First-principles data

We ran transition-state theory on r²SCAN+rVV10 on tetrakis(dimethylamido)hafnium adsorbed on a full inhibitor layer of butanoic acid (bound by nPrCOOH → C4H7O2* + ½ H2; 6.3 per nm²), less one molecule per cell, on clean Ru(0001) surface (1.57 nm² cell, gas at 10 Pa) (remark: not checked against measurements; with estimated vibrations) and found that its log10 of the equilibrium fractional coverage of the molecular (non-dissociated) precursor state at 250 °C, ignoring its reactions is -10.2.

When H2 adsorbed on a full inhibitor layer of (diethylamino)trimethylsilane (bound by SiMe3(NEt2) + H* → SiC3H9* + C4H11N; 2.8 per nm²) on a-SiO2 slab with 4.1 surface OH per nm² (1.45 nm² cell, gas at 10 Pa) is calculated with transition-state theory on ωB97M-V//r²SCAN+rVV10 (remark: r2SCAN+rVV10 missed its lab check on layers' densities and losses; one patch of a glass that a learned potential made; the slab has a lower form), the log10 of the equilibrium fractional coverage of the molecular (non-dissociated) precursor state at 250 °C, ignoring its reactions is -6.4.

When bis(ethylcyclopentadienyl)ruthenium adsorbed on a full inhibitor layer of acetic acid (bound by AcOH + OH* → C2H3O2* + H2O; 4.1 per nm²), less one molecule per cell, on a-TiO2 slab with 4.1 surface OH per nm² (1.46 nm² cell, gas at 10 Pa) is calculated with transition-state theory on r²SCAN+rVV10 (remark: not checked against measurements; one patch of a glass that a learned potential made; with estimated vibrations), the log10 of the equilibrium fractional coverage of the molecular (non-dissociated) precursor state at 250 °C, ignoring its reactions is -4.5.

We ran transition-state theory on optB88-vdW//r²SCAN+rVV10 on trichloro(cyclopentadienyl)hafnium adsorbed on TiN(111), with a full layer of O in the places of the next N, and H on one O in three (0.93 nm² cell, gas at 10 Pa) (remark: not checked against measurements) and found that its log10 of the equilibrium fractional coverage of the molecular (non-dissociated) precursor state at 250 °C, ignoring its reactions is -5.0.

When (cyclopentadienyl)indium adsorbed on bare Mo(110) (1.12 nm² cell, gas at 10 Pa) is calculated with transition-state theory on rev-vdW-DF2//r²SCAN+rVV10 (remark: this method missed its lab check on desorption; the adsorbed molecule has a nearly broken bond), the log10 of the equilibrium fractional coverage of the molecular (non-dissociated) precursor state at 250 °C, ignoring its reactions is 0.0.

When tetrakis(ethylmethylamido)hafnium adsorbed on a full inhibitor layer of acetylacetone (enol) (bound by Hacac → C5H7O2* + ½ H2; 2.7 per nm²), less one molecule per cell, on clean W(110) surface (1.48 nm² cell, gas at 10 Pa) is calculated with transition-state theory on optB88-vdW//r²SCAN+rVV10 (remark: not checked against measurements; with estimated vibrations), the log10 of the equilibrium fractional coverage of the molecular (non-dissociated) precursor state at 250 °C, ignoring its reactions is -5.6.

When MoCl5 adsorbed on a full inhibitor layer of 3-hexyne (bound by hexyne → C6H9* + ½ H2; 3.4 per nm²), less one molecule per cell, on clean Co(0001) surface (1.47 nm² cell, gas at 10 Pa) is calculated with transition-state theory on r²SCAN+rVV10 (remark: not checked against measurements; with estimated vibrations), the log10 of the equilibrium fractional coverage of the molecular (non-dissociated) precursor state at 400 °C, ignoring its reactions is 0.0.

We ran transition-state theory on optB88-vdW//r²SCAN+rVV10 on MoCl5 adsorbed on a full inhibitor layer of acetic acid (bound by AcOH + OH* → C2H3O2* + H2O; 6.7 per nm²) on a-HfO2 slab with 6.7 surface OH per nm² (1.19 nm² cell, gas at 10 Pa) (remark: not checked against measurements; one patch of a glass that a learned potential made; with estimated vibrations) and found that its log10 of the equilibrium fractional coverage of the molecular (non-dissociated) precursor state at 400 °C, ignoring its reactions is -5.1.

We ran transition-state theory on HSE06-D3(BJ)//r²SCAN+rVV10 on MoCl5 adsorbed on a full inhibitor layer of butanethiol (bound by BuSH + OH* → C4H9S* + H2O; 3.0 per nm²), less one molecule per cell, on hydroxylated monoclinic ZrO2 (-111) surface with a bridging OH density of 4.5 nm⁻² (1.33 nm² cell, gas at 10 Pa) (remark: not checked against measurements; with estimated vibrations) and found that its log10 of the equilibrium fractional coverage of the molecular (non-dissociated) precursor state at 400 °C, ignoring its reactions is 0.0.

When MoCl5 adsorbed on a full inhibitor layer of acetic acid (bound by AcOH → C2H3O2* + H*; 3.2 per nm²), less one molecule per cell, on bare TiSi2(001) in the C54 phase (1.57 nm² cell, gas at 10 Pa) is calculated with transition-state theory on rev-vdW-DF2//r²SCAN+rVV10 (remark: not checked against measurements; the slab has a lower form; with estimated vibrations), the log10 of the equilibrium fractional coverage of the molecular (non-dissociated) precursor state at 400 °C, ignoring its reactions is 0.0.

When H2 adsorbed on a full inhibitor layer of ethanethiol (bound by EtSH → C2H5S* + ½ H2; 6.1 per nm²) on clean Cu(111) surface (1.48 nm² cell, gas at 10 Pa) is calculated with transition-state theory on optB88-vdW//r²SCAN+rVV10 (remark: r2SCAN+rVV10 missed its lab check on layers' densities and losses), the log10 of the equilibrium fractional coverage of the molecular (non-dissociated) precursor state at 250 °C, ignoring its reactions is -6.1.

When Mo(CO)6 adsorbed on a full inhibitor layer of butyltrihydroxysilane (bound by Si(nBu)(OH)3 + NH2* → SiC4H11O3* + NH3; 3.4 per nm²) on a-Si3N4 with an areal density of 4.3 per nm² for NH2 and 4.3 per nm² for NH (1.16 nm² cell, gas at 10 Pa) is calculated with transition-state theory on HSE06-D3(BJ)//r²SCAN+rVV10 (remark: not checked against measurements; one patch of a glass that a learned potential made; the slab has a lower form; with estimated vibrations), the log10 of the equilibrium fractional coverage of the molecular (non-dissociated) precursor state at 250 °C, ignoring its reactions is -8.2.